First-principles data

compound & space group & case & theory & remark & result \\
\hline
trigonal Pb3SSe2 & P-3m1 & biaxially strained by -1.5% in the (0001) plane & PET-MAD-S 1.6 (machine-learned potential) & - & E_strained − E_unstrained 2.523 meV per atom; half-trace of the in-plane stress tensor (compression negative) -0.952 GPa \\
cubic ZrCu & Pm-3m & +3% axial strain in the [111] direction & MACE-MPA-0 (machine-learned potential) & - & E_strained − E_unstrained 6.131 meV per atom; uniaxial stress (+ tensile, − compressive) 3.690 GPa \\
orthorhombic Sn5Ba3 & Cmcm & biaxially strained by +1% in the (001) plane & DFT-r2SCAN & - & E_strained − E_unstrained 1.184 meV per atom; half-trace of the in-plane stress tensor (compression negative) 0.645 GPa \\
Al2PAs & R3m & -1.6% biaxial strain in the (10-10) plane & DFT-PBEsol & - & E_strained − E_unstrained 5.585 meV per atom; half-trace of the in-plane stress tensor (compression negative) -2.561 GPa \\
tetragonal GaAuCu2Se4 & I-42m & +2% biaxial strain parallel to (100), zero out-of-plane strain & PET-OMat-S (machine-learned potential) & - & E_strained − E_unstrained 7.240 meV per atom; half-trace of the in-plane stress tensor (compression negative) 2.419 GPa \\
Ba2LaTaO6 & P21/c & +1.2% biaxial strain in the (010) plane & DFT-PBEsol & - & E_strained − E_unstrained 2.890 meV per atom; half-trace of the in-plane stress tensor (compression negative) 2.560 GPa \\
monoclinic Pb4SSe2Te & C2/m & biaxially strained by +1.5% in the (001) plane & DFT-PBEsol & - & E_strained − E_unstrained 3.732 meV per atom; half-trace of the in-plane stress tensor (compression negative) 1.383 GPa \\
orthorhombic PbSrBaF6 & Imm2 & -1% axial strain in the [100] direction & DFT-PBEsol & - & E_strained − E_unstrained 0.454 meV per atom; uniaxial stress (+ tensile, − compressive) -0.706 GPa \\
tetragonal Pd5Ti3 & P4/mmm & +1.2% axial strain in the [100] direction & EAM (force field) & - & E_strained − E_unstrained 0.043 meV per atom; uniaxial stress (+ tensile, − compressive) 0.052 GPa \\
monoclinic ordered InP0.5As0.5 & Pm & +2.4% biaxial strain parallel to (001), zero out-of-plane strain & DFT-PBEsol & - & E_strained − E_unstrained 12.22 meV per atom; half-trace of the in-plane stress tensor (compression negative) 3.005 GPa \\
bixbyite In2O3 & - & biaxially strained by +0.75% in the (111) plane & DFT-r2SCAN & - & E_strained − E_unstrained 1.014 meV per atom; half-trace of the in-plane stress tensor (compression negative) 1.884 GPa \\
orthorhombic Ru2VTi3Si4 & Amm2 & +1.5% axial strain in the [010] direction & MACE-MPA-0 (machine-learned potential) & doubtful: it relaxed to a cell whose proportions differ from the given one's by over 8% & E_strained − E_unstrained 2.331 meV per atom; uniaxial stress (+ tensile, − compressive) 3.459 GPa \\
TiMoCo3Pt3 & P-4m2 & -2.25% biaxial strain in the (001) plane, other dimensions held & PET-OMat-S (machine-learned potential) & - & E_strained − E_unstrained 21.16 meV per atom; half-trace of the in-plane stress tensor (compression negative) -11.59 GPa \\
rhombohedral Pb4Mg3S7 & R-3m & [1-100]–[0001] shear strain: +1.5% & PET-MAD-S 1.6 (machine-learned potential) & - & E_strained − E_unstrained 0.759 meV per atom; shear component of the stress tensor 0.698 GPa \\
tetragonal Zn5Cu4 & I4/mmm & +2% biaxial strain parallel to (001), zero out-of-plane strain & DFT-PBEsol & doubtful & E_strained − E_unstrained 7.218 meV per atom \\
Ga3Al5As8 & Cm & +2.25% uniaxial strain along [001], other dimensions held & GFN1-xTB (tight binding) & - & E_strained − E_unstrained 3.670 meV per atom; uniaxial stress (+ tensile, − compressive) 2.265 GPa \\